Simulation summary

The (001) surface of Ta12O29 (space group C2/m) (ending in 2 O over O, 2 O and 3 Ta) was studied in r2SCAN meta-GGA, where its direction-averaged surface stress (tensile positive) equals 3.5 N/m.
a (0001)-oriented Y2NS surface (space group No. 166) (terminated by a half-occupied layer of S, with Y beneath) was studied in r2SCAN meta-GGA, where its direction-averaged surface stress (tensile positive) equals 0.5 N/m.
a (1 0 1)-oriented BaIn2 surface (space group No. 74) (Ba-terminated, with 2 In beneath) was studied in r2SCAN meta-GGA, where its direction-averaged surface stress (tensile positive) equals 0.8 N/m.
Within r2SCAN meta-GGA, a (0 0 1)-oriented ScNiRu surface (space group No. 74) (terminated by a half-occupied layer of Ni, with Sc beneath) is found to have a direction-averaged surface stress (tensile positive) of 2.3 N/m.
Within r2SCAN+rVV10, the (010) surface of AgC2S2O6F6 (space group P-1) (ending in O over F) is found to have a direction-averaged surface stress (tensile positive) of 0.0 N/m.
Within r2SCAN meta-GGA, a (10-12)-oriented Ca6GaN5 surface (space group No. 193) (Ca-terminated, with N, Ca and CaN beneath) is found to have a direction-averaged surface stress (tensile positive) of 0.3 N/m.
Within r2SCAN meta-GGA, a (1 1 1)-oriented TcAl6 surface (space group No. 63) (Al-terminated, with Al and 2 Al beneath) is found to have a direction-averaged surface stress (tensile positive) of 1.1 N/m.
a (0 1 0)-oriented Pt3Ge2 surface (space group No. 62) (Ge-terminated, with 2 Pt beneath) was studied in r2SCAN meta-GGA, where its direction-averaged surface stress (tensile positive) equals 1.3 N/m.
a (0 0 1)-oriented V2P4S13 surface (space group No. 2) (P-terminated, with S and 2 S beneath) was studied in r2SCAN+rVV10, where its direction-averaged surface stress (tensile positive) equals 0.3 N/m.
The (10-11) surface of YAl2Si2 (space group P-3m1) (ending in Al over Si) was studied in r2SCAN meta-GGA, where its direction-averaged surface stress (tensile positive) equals 0.2 N/m.
a (1 1 0)-oriented SmTl surface (space group No. 221) (SmTl-terminated, with SmTl beneath) was studied in r2SCAN meta-GGA, where its direction-averaged surface stress (tensile positive) equals 1.6 N/m.
Within r2SCAN meta-GGA, a (1 0 0)-oriented CaCu2Al5 surface (space group No. 71) (CaCu2Al5-terminated, with CaCu2Al5 beneath) is found to have a direction-averaged surface stress (tensile positive) of 1.5 N/m.
Within r2SCAN meta-GGA, the (10-10) surface of wurtzite InN (space group P63mc) (ending in InN over InN) is found to have a direction-averaged surface stress (tensile positive) of -1.2 N/m.
Within r2SCAN meta-GGA, the (100) surface of Ba2CaReO6 (space group P-1) (ending in half a plane of Ca over BaO2) is found to have a direction-averaged surface stress (tensile positive) of 0.4 N/m.
Within r2SCAN+rVV10, a (11-20)-oriented ZrI3 surface (space group No. 193) (terminated by I (out of 3 I), with 2 I (out of 3 I) and 2 Zr beneath) is found to have a direction-averaged surface stress (tensile positive) of -0.1 N/m.
a (0001)-oriented LaScRh2Ga2 surface (space group No. 164) (terminated by a half-occupied layer of La, with Ga beneath) was studied in r2SCAN meta-GGA, where its direction-averaged surface stress (tensile positive) equals -0.1 N/m.
Within r2SCAN+rVV10, a (1 0 2)-oriented ZrSeS2 surface (space group No. 11) (terminated by a half-occupied layer of S, with Se, a half-occupied layer of S and Zr beneath) is found to have a direction-averaged surface stress (tensile positive) of 0.3 N/m.
Within r2SCAN meta-GGA, the (010) surface of CrSn2 (space group Fddd) (ending in Sn over Cr2Sn2) is found to have a direction-averaged surface stress (tensile positive) of 1.0 N/m.
a (1 0 0)-oriented A15 Zr3Sn surface (space group No. 223) (terminated by a half-occupied layer of Zr, with Zr2Sn beneath) was studied in r2SCAN meta-GGA, where its direction-averaged surface stress (tensile positive) equals 1.6 N/m.
Within r2SCAN meta-GGA, the (021) surface of CuBSe2 (space group C2/m) (ending in B over Se) is found to have a direction-averaged surface stress (tensile positive) of 0.9 N/m.
The (0001) surface of BiZnF6 (space group P-31c) (ending in half a plane of Zn over 3 F) was studied in r2SCAN meta-GGA, where its direction-averaged surface stress (tensile positive) equals 0.8 N/m.
The (100) surface of Li3Pd (space group Fm-3m) (ending in half a plane of Li over LiPd) was studied in r2SCAN meta-GGA, where its direction-averaged surface stress (tensile positive) equals 1.4 N/m.
Within r2SCAN meta-GGA, a (1 3 0)-oriented RbOH surface (space group No. 36) (RbH-terminated, with O beneath) is found to have a direction-averaged surface stress (tensile positive) of 0.0 N/m.
The (0001) surface of Mg3Pt (space group P63/mmc) (ending in Mg over MgPt) was studied in r2SCAN meta-GGA, where its direction-averaged surface stress (tensile positive) equals 1.8 N/m.
Within r2SCAN meta-GGA, the (10-12) surface of YPt2In (space group P63/mmc) (ending in Pt over YPt) is found to have a direction-averaged surface stress (tensile positive) of 0.6 N/m.
Within r2SCAN meta-GGA, the (001) surface of EuIrAl4Si2 (space group P4/mmm) (ending in half a plane of Eu over Si) is found to have a direction-averaged surface stress (tensile positive) of 1.8 N/m.
Within r2SCAN meta-GGA, a (1 0 1)-oriented BaCuSeF surface (space group No. 129) (Se-terminated, with CuF beneath) is found to have a direction-averaged surface stress (tensile positive) of 0.7 N/m.
a (10-10)-oriented Sc7P3 surface (space group No. 186) (Sc-terminated, with 2 Sc beneath) was studied in r2SCAN meta-GGA, where its direction-averaged surface stress (tensile positive) equals -0.1 N/m.
Within r2SCAN meta-GGA, a (0 1 0)-oriented Rb4Mg3H10 surface (space group No. 64) (RbH-terminated, with Mg beneath) is found to have a direction-averaged surface stress (tensile positive) of 0.1 N/m.
Within r2SCAN meta-GGA, a (10-10)-oriented HfAl4C4 surface (space group No. 164) (HfAl2C2-terminated, with Al4C4 beneath) is found to have a direction-averaged surface stress (tensile positive) of -0.6 N/m.
a (1 0 0)-oriented SmIrSb surface (space group No. 62) (Sm-terminated, with Sb beneath) was studied in r2SCAN meta-GGA, where its direction-averaged surface stress (tensile positive) equals 1.2 N/m.
a (0 0 1)-oriented V2P surface (space group No. 62) (V-terminated, with P beneath) was studied in r2SCAN meta-GGA, where its direction-averaged surface stress (tensile positive) equals 1.2 N/m.